DFT results

We ran r²SCAN ΔSCF on r²SCAN+rVV10 geometries on a C atom (in C2H5O2; bonded to H, 2 O and C) of reacted acetic acid (turned into C2H5O2 (with H from the slab, on Si)) on α-cristobalite SiO2(101) with 4.9 Si-H per nm² (coverage 0.61 per nm²) (remark: not checked against measurements; other products may be lower) and found that its core-level C 1s binding-energy shift (relative to C bonded to 2 O and C in gaseous AcOH) is -1.69 eV, its initial-state part of the C 1s shift (relative to C bonded to 2 O and C in gaseous AcOH) is -0.42 eV and its final-state (screening) part of the C 1s shift (relative to C bonded to 2 O and C in gaseous AcOH) is -1.27 eV.